First-principles data

| compound | symmetry | system | method | density of states within about 0.4 eV of the Fermi energy [states/eV per atom] | spin polarization near the Fermi level [%] | total spin moment per cell [Bohr magnetons] | highest spin moment of any atom [Bohr magnetons] |
|---|---|---|---|---|---|---|---|
| NbIr2Co | P4/mmm | Mn substituting for Co, 1 in 8 | HSE06 | 0.323 | -30.42 | 15.75 | 3.980 |